{"formula": "3C-SiC", "xc": "LAK", "remark": "doubtful: it includes the strain energy of another functional's geometry", "relative total energy (R3m phase taken as zero) [meV per atom]": -0.05}